Computed values

Calculations on Si-H scission by F⁻ (aq., Si(SiH3)3-H cluster for Si) (6 further explicit waters, etchant at 1 mol/L, associative path) with PBE0-D3(BJ)/SMD//B3LYP-D4 (remark: this method missed its lab check) yield a ΔG‡(25 °C, largest rise from reactants or any earlier minimum) of 112.2 kJ mol⁻¹ and a log10(k_Eyring/s⁻¹) per bond at 25 °C with 1 mol/L etchant of -6.9.
With ωB97M-V/SMD//B3LYP-D4, we obtain for the aqueous reaction of HF2⁻ and NH4⁺ with Si(OH)F2-NHSiH3 (a model cluster for Si3N4) that breaks the Si–N bond (3 further explicit waters, etchant at 1 mol/L, its parts already together, associative path) (remark: this method missed its lab check; ωB97M-V's Si-N barriers are far below those from measured etch rates) a ΔG‡(25 °C, largest rise from reactants or any earlier minimum) of 26.8 kJ mol⁻¹ and a common logarithm of the transition-state theory (TST) rate per bond per second with 1 molar pre-associated etchant at 25 °C of 8.1.
Calculations on F⁻-assisted Ge–Si bond oxidation by H2O2 in water for the Ge(SiH3)3-SiH3 cluster model of SiGe (3 further explicit waters, etchant at 1 mol/L, its parts already together, a third alternative to the lowest path found, multistep oxidation) with ωB97M-V/SMD//B3LYP-D4 (remark: this method missed its lab check; ωB97M-V's barriers for Ge and SiGe are far above those from measured etch rates) yield a ΔG‡(25 °C, largest rise from reactants or any earlier minimum) of 92.3 kJ mol⁻¹.
Calculations on the aqueous cleavage of the Si-O bond of Si(OH)2-O in the ring Si(OH)2O(SiH2O) (a cluster model of strained SiO2) by HF with H3O⁺ (3 further explicit waters, etchant at 1 mol/L, its parts already together, an alternative to the lowest path found, associative path) with r2SCAN-D4/SMD//B3LYP-D4 (remark: this method missed its lab check) yield a ΔG‡(25 °C, largest rise from reactants or any earlier minimum) of 34.3 kJ mol⁻¹.
With r2SCAN-D4/SMD//B3LYP-D4, we obtain for the cleavage by aqueous H3PO4 of the P–O bond in the PSG cluster model PO(OH)2-OPO(OH)2 (3 further explicit waters, etchant at 1 mol/L, associative path) (remark: this method missed its lab check) a ΔG‡(25 °C, largest rise from reactants or any earlier minimum) of 109.9 kJ mol⁻¹ and a log10(k_Eyring/s⁻¹) per bond at 25 °C with 1 mol/L etchant of -6.5.
With LC-ωPBE-D3(BJ)/SMD//B3LYP-D4, we obtain for Si(OSiH3)(OH)2–CH3 + H3PO4 (aqueous Si–C cleavage, low-k organosilicate cluster model) (3 further explicit waters, etchant at 1 mol/L, direct path with no adduct) (remark: this method missed its lab check; a lower path may exist) a ΔG‡(25 °C, largest rise from reactants or any earlier minimum) of 179.0 kJ mol⁻¹ and a log10(k_Eyring/s⁻¹) per bond at 25 °C with 1 mol/L etchant of -18.6.
Calculations on OH⁻-mediated Ge–O cleavage of Ge(OH)3-OSiH3, a cluster model of oxidized SiGe, in aqueous solution (4 further explicit waters, etchant at 1 mol/L, an alternative to the lowest path found, associative path) with ωB97M-V/SMD//B3LYP-D4 (remark: this method missed its lab check) yield a ΔG‡(25 °C, largest rise from reactants or any earlier minimum) of 30.1 kJ mol⁻¹.
With LC-ωPBE-D3(BJ)/SMD//B3LYP-D4, we obtain for the aqueous oxidation of the Si-As bond of SiH2(OH)-AsH2 (a cluster model of arsenic-doped silicon) by peracetic acid (3 further explicit waters, etchant at 1 mol/L, an alternative to the lowest path found, multistep oxidation) (remark: this method missed its lab check) a ΔG‡(25 °C, largest rise from reactants or any earlier minimum) of 111.8 kJ mol⁻¹.
With ωB97M-V/SMD//B3LYP-D4, we obtain for the aqueous cleavage of the Si-N bond of Si(NHSiH3)(NH2)2-NH2 (a cluster model of silicon nitride) by HF2⁻ with NH4⁺ (3 further explicit waters, etchant at 1 mol/L, its parts already together, associative path) (remark: this method missed its lab check; ωB97M-V's Si-N barriers are far below those from measured etch rates) a ΔG‡(25 °C, largest rise from reactants or any earlier minimum) of 25.2 kJ mol⁻¹ and a common logarithm of the transition-state theory (TST) rate per bond per second with 1 molar pre-associated etchant at 25 °C of 8.4.
With LC-ωPBE-D3(BJ)/SMD//B3LYP-D4, we obtain for aqueous etching of the B–O linkage of the cluster BF2-OSi(OH)3, modelling borosilicate glass, by two HF molecules (3 further explicit waters, etchant at 1 mol/L, its parts already together, an alternative to the lowest path found, associative path) (remark: this method missed its lab check; rough, as a constrained structure stands in for a saddle) a ΔG‡(25 °C, largest rise from reactants or any earlier minimum) of 87.3 kJ mol⁻¹.
With LC-ωPBE-D3(BJ)/SMD//B3LYP-D4, we obtain for the aqueous reaction in which F⁻ breaks the Ge-Ge bond of the Ge model cluster Ge(GeH3)(OH)2-GeH3 (2 further explicit waters, etchant at 1 mol/L, an alternative to the lowest path found, direct path with no adduct) (remark: this method missed its lab check; ωB97M-V's barriers for Ge and SiGe are far above those from measured etch rates) a ΔG‡(25 °C, largest rise from reactants or any earlier minimum) of 119.0 kJ mol⁻¹.
Calculations on the SiH2(SiH3)-H + H2O2 + F⁻ reaction in water oxidizing the Si-H bond (silicon cluster model) (3 further explicit waters, etchant at 1 mol/L, its parts already together, an alternative to the lowest path found, multistep oxidation) with DLPNO-CCSD(T)/CBS//B3LYP-D4 plus ωB97M-V/SMD solvation (remark: this method missed its lab check) yield a ΔG‡(25 °C, largest rise from reactants or any earlier minimum) of 127.0 kJ mol⁻¹.
Calculations on the aqueous cleavage of the Ta-O bond of TaO(OH)2-OTaO(OH)2 (a cluster model of Ta2O5) by NH3 (3 further explicit waters, etchant at 1 mol/L, an alternative to the lowest path found, a path on which the metal first binds the new group) with ωB97M-V/C-PCM//B3LYP-D4 (remark: this method missed its lab check; the metal has fewer neighbors than in many solids, so may react far more easily than its film; the metal may hold too few waters; ωB97M-V's barriers on metals are below measured ones; forms with a further bridge, which can be much lower, were left out) yield a ΔG‡(25 °C, largest rise from reactants or any earlier minimum) of 104.4 kJ mol⁻¹.
Calculations on the aqueous cleavage of the Si-O bond of Si(CF3)(OH)2-OSiH3 (a cluster model of a low-k film or a silane's monolayer) by OH⁻ (3 further explicit waters, etchant at 1 mol/L, an alternative to the lowest path found, associative path) with LC-ωPBE-D3(BJ)/SMD//B3LYP-D4 (remark: this method missed its lab check) yield a ΔG‡(25 °C, largest rise from reactants or any earlier minimum) of 50.5 kJ mol⁻¹.
With ωB97M-V/C-PCM//B3LYP-D4, we obtain for the aqueous cleavage of the Si-O bond of SiF3-OSO2OH (a cluster model of SiO2 in sulfuric acid) by F⁻ (3 further explicit waters, etchant at 1 mol/L, a second alternative to the lowest path found, associative path) (remark: this method missed its lab check) a ΔG‡(25 °C, largest rise from reactants or any earlier minimum) of 26.3 kJ mol⁻¹.
Calculations on the aqueous cleavage of the Si-H bond of SiH(CH3)2-H (a cluster model of hydrogen-rich SiC or SiCO) by HF (3 further explicit waters, etchant at 1 mol/L, direct path with no adduct) with PBE0-D3(BJ)/SMD//B3LYP-D4 (remark: this method missed its lab check) yield a ΔG‡(25 °C, largest rise from reactants or any earlier minimum) of 104.7 kJ mol⁻¹ and a log10(k_Eyring/s⁻¹) per bond at 25 °C with 1 mol/L etchant of -5.6.
Calculations on F⁻ attack on a Ge(OGeH3)2(OH)-OGeH3 cluster representing GeO2 with Ge–O bond rupture in aqueous medium (3 further explicit waters, etchant at 1 mol/L, an alternative to the lowest path found, associative path) with LC-ωPBE-D3(BJ)/SMD//B3LYP-D4 (remark: this method missed its lab check) yield a ΔG‡(25 °C, largest rise from reactants or any earlier minimum) of 84.2 kJ mol⁻¹.
Calculations on Si–N bond cleavage by aqueous OH⁻ in the silicon nitride cluster model Si(OH)3-NHSiH3 (2 further explicit waters, etchant at 1 mol/L, an alternative to the lowest path found, associative path) with DLPNO-CCSD(T)/CBS//B3LYP-D4 plus ωB97M-V/SMD solvation (remark: this method missed its lab check; ωB97M-V's Si-N barriers are far below those from measured etch rates) yield a ΔG‡(25 °C, largest rise from reactants or any earlier minimum) of 63.5 kJ mol⁻¹.
With LC-ωPBE-D3(BJ)/SMD//B3LYP-D4, we obtain for the aqueous reaction of OH⁻ and N(CH3)4⁺ with Si(NH2)2(OH)-N(SiH3)2 (a model cluster for Si3N4) that breaks the Si–N bond (3 further explicit waters, etchant at 1 mol/L, its parts already together, an alternative to the lowest path found, associative path) (remark: this method missed its lab check; ωB97M-V's Si-N barriers are far below those from measured etch rates) a ΔG‡(25 °C, largest rise from reactants or any earlier minimum) of 76.3 kJ mol⁻¹.
Calculations on the Si–C cleavage reaction Si(OH)2F–CH3 + 2 HF in water (cluster model of low-k OSG) (3 further explicit waters, etchant at 1 mol/L, its parts already together, an alternative to the lowest path found, associative path) with ωB97M-V/C-PCM//B3LYP-D4 (remark: this method missed its lab check) yield a ΔG‡(25 °C, largest rise from reactants or any earlier minimum) of 158.9 kJ mol⁻¹.
With ωB97M-V/C-PCM//B3LYP-D4, we obtain for the Si–O cleavage reaction Si(CH3)(OH)2–OSi(OH)3 + 2 HF in water (cluster model of low-k OSG) (3 further explicit waters, etchant at 1 mol/L, its parts already together, associative path) (remark: this method missed its lab check) a ΔG‡(25 °C, largest rise from reactants or any earlier minimum) of 72.1 kJ mol⁻¹ and a common logarithm of the transition-state theory (TST) rate per bond per second with 1 molar pre-associated etchant at 25 °C of 0.2.
With r2SCAN-D4/SMD//B3LYP-D4, we obtain for aqueous Si–H hydrolysis on silicon with NH3 as promoter (cluster model: Si(SiH3)2(OH)-H) (3 further explicit waters, etchant at 1 mol/L, associative path) (remark: this method missed its lab check; rough, as its top isn't a saddle) a ΔG‡(25 °C, largest rise from reactants or any earlier minimum) of 58.7 kJ mol⁻¹ and a log10(k_Eyring/s⁻¹) per bond at 25 °C with 1 mol/L etchant of 2.5.
With PBE0-D3(BJ)/SMD//B3LYP-D4, we obtain for Si–N bond cleavage by aqueous HF2⁻ in the silicon nitride cluster model SiF3-NHSiH3 (2 further explicit waters, etchant at 1 mol/L, associative path) (remark: this method missed its lab check; a deeper minimum may come first, from which it would be higher; ωB97M-V's Si-N barriers are far below those from measured etch rates) a ΔG‡(25 °C, largest rise from reactants or any earlier minimum) of 28.7 kJ mol⁻¹ and a log10(k_Eyring/s⁻¹) per bond at 25 °C with 1 mol/L etchant of 7.8.
Calculations on the aqueous-phase Si-O bond-breaking reaction between the H2PO4⁻ anion and Si(OH)F2-OH (3 further explicit waters, etchant at 1 mol/L, associative path) with ωB97M-V/C-PCM//B3LYP-D4 (remark: this method missed its lab check) yield a ΔG‡(25 °C, largest rise from reactants or any earlier minimum) of 43.5 kJ mol⁻¹ and a log10(k_Eyring/s⁻¹) per bond at 25 °C with 1 mol/L etchant of 5.2.